Computed values

| compound | symmetry | system | functional | remark | result |
|---|---|---|---|---|---|
| Ti3Se5 | P-1 | I substituting for Se (site 3 of 5), 1 in 20 | r²SCAN+SOC | doubtful: it includes the strain energy of another functional's geometry | energy of substitution 0.98 eV |
| Sc8SiAs3Te4 | R-3m | neutral As vacancy, 32-atom cell, from the pure elements | DFT-r2SCAN | - | formation energy E$_{f}$ 4.34 eV |
| SrBiFeTiO$_{6}$ | R3, #146 | Se substitutional on O (Se$_\text{O}$) (next to 1 Fe and 1 Ti), 1 out of 24 | DFT-PBEsol | not the ground state | calculated largest gap near E$_{F}$ 0.521 eV; calculated gap between the highest occupied and lowest unoccupied levels 0.521 eV |
| CsK2At3 | P-3m1 | (10-10) surface, 18.1 Å film | DFT-HSE06 | - | E$_{vac}$ − E$_{CBM}$ 2.02 eV |
| Cd4HgSe5 | R3m | - | MACE-MPA-0+D3(BJ) (machine-learned potential) | - | Voigt–Reuss–Hill shear modulus 10.79 GPa; polycrystalline Young's modulus (Hill) 29.91 GPa; elastic stiffness c11 62.97 GPa; elastic stiffness c12 35.93 GPa; elastic stiffness c13 31.76 GPa; elastic stiffness c33 66.86 GPa |
| K2SbBr5 | C2 | (001) surface, 15.7 Å film | HISS | - | E$_{vac}$ − E$_{VBM}$ 6.36 eV |
| Ti2Cu3Al | Cmmm | - | PET-OMat-S (machine-learned potential) | - | E$_{form}$ -0.14 eV atom⁻¹ |
| BaInTaO5 | - | (110) film, about 11 Å thick (on the ordered crystal's own axes), with Ca for the outermost Ba | DFT-PBEsol | - | E$_{vac}$ − E$_{CBM}$ 3.73 eV |
| Rb$_{2}$MgMnF$_{6}$ | P4/mmm, #123 | - | PBEsol+SOC | not the ground state | largest local magnetic moment (spin contribution) 4.554 μB; maximum absolute site-resolved orbital moment m$_{orb}$ 0.000 μB |
| Hf$_{3}$ZrNb$_{2}$N$_{6}$ | P$\bar{6}$m2, #187 | neutral Nb-on-Hf antisite (Nb$_\text{Hf}$) (site 2 of 2), vs. pure elements, 48 atoms/cell | DFT-r2SCAN | - | formation energy E$_{f}$ 1.29 eV |
| Pt$_{5}$Pd$_{3}$ | R$\bar{3}$m, #166 | - | DFT-r2SCAN | - | N(E) within ~0.4 eV of E$_{F}$ 1.543 states/eV per atom |
| Zr$_{2}$Ta$_{2}$MoC$_{5}$ | C2/m, #12 | neutral C vacancy defect (v$_\text{C}$) (next to 6 Ta), 30-site supercell | DFT-r2SCAN | - | N(E) within ~0.4 eV of E$_{F}$ 0.286 states/eV per atom |
| Ru$_{3}$PtNi$_{2}$(1 0 0) slab | Pmma, #51 | 3.7 Å thick | HSEsol | doubtful: it includes the strain energy of another functional's geometry | E$_{surf}$ 2.75 J/m^2 |
| Cd$_{5}$SSe$_{3}$Te(11$\bar{2}$0) slab | R3m, #160 | 4.3 Å thick | PET-MAD-S 1.6 (machine-learned potential) | - | E$_{surf}$ 0.28 J/m^2 |
| Sc$_{5}$Ir$_{3}$ | P$\bar{1}$, #2 | neutral Ir self-interstitial (Ir$_\text{i}$), 32-site supercell | DFT-PBEsol | - | N(E) within ~0.4 eV of E$_{F}$ 0.657 states/eV per atom |
| K$_{2}$TlSbCl$_{6}$ | R3, #146 | neutral K vacancy defect (v$_\text{K}$) (site 1 of 2), 30-site supercell | DFT-PBEsol | doubtful: the moment doesn't fit the electron count, so bands are partly filled on this k-mesh | cell spin magnetic moment 0.556 μB; largest local magnetic moment (spin contribution) 0.093 μB |